{"compound": "Pt2CoCr", "space_group": "P4/mmm", "system": "neutral point defect Pt_{Cr}, 32-atom cell, from the pure elements", "method": "DFT (PBEsol)", "remark": "doubtful", "ΔEf [eV]": 0.60}
{"compound": "PbNiNa2O4", "space_group": "P2/m", "system": "neutral point defect v_{Na} (site 1 of 2), 32-atom cell, from the pure elements", "method": "hybrid DFT (HSE06)", "remark": "doubtful: it includes the strain energy of another functional's geometry", "ΔEf [eV]": 3.76}
{"compound": "Nb2CrPt9", "space_group": "P4/mmm", "system": "neutral Nb vacancy, 24-atom cell, from the pure elements", "method": "DFT (r2SCAN)", "ΔEf [eV]": 2.82}
{"compound": "AlZnCuCa", "space_group": "R3m", "system": "neutral point defect v_{Zn}, 32-atom cell, from the pure elements", "method": "DFT (LDA)", "remark": "doubtful: it includes the strain energy of another functional's geometry", "ΔEf [eV]": 1.10}